Calculated properties

* SnGaPt5 (space group P4/mmm, no. 123): r2SCAN formation energy -0.42 eV per atom
* C5H7N3OS2 (space group P-1, no. 2): r2SCAN+rVV10 formation energy -0.14 eV per atom
* Ni3Tl2F8 (space group C2/m, no. 12): r2SCAN+U formation energy -2.17 eV per atom
* PdIr2RuLa8 (space group P2/m, no. 10): r2SCAN formation energy -0.54 eV per atom
* Cu3OF5 (space group P1, no. 1): r2SCAN formation energy -1.54 eV per atom
* IrRhCaSi2 (space group I-4m2, no. 119): r2SCAN formation energy -1.04 eV per atom
* Sc2Br3 (space group C2/m): r2SCAN+rVV10 formation energy -1.62 eV per atom
* GaSc3C (space group Pm-3m, no. 221): r2SCAN formation energy -0.79 eV per atom
* ZnRb2O2 (space group P21/c, no. 14): r2SCAN formation energy -1.43 eV per atom
* Zn7Pd4Ba3 (space group C2/m, no. 12): r2SCAN formation energy -0.45 eV per atom
* Ag6BaSe4 (space group P-6m2, no. 187): r2SCAN formation energy -0.48 eV per atom
* Zr2MnTl2S6 (space group C2/m, no. 12): r2SCAN+rVV10 formation energy -1.33 eV per atom
* Mg8Rh2Au (space group C2/m): r2SCAN formation energy -0.37 eV per atom
* Au4Ag (space group C2/m, no. 12): r2SCAN formation energy -0.04 eV per atom
* NpUSr2O6 (space group P21/c, no. 14): r2SCAN+U formation energy -3.44 eV per atom
* AlAg14Mg (space group Amm2, no. 38): r2SCAN formation energy -0.03 eV per atom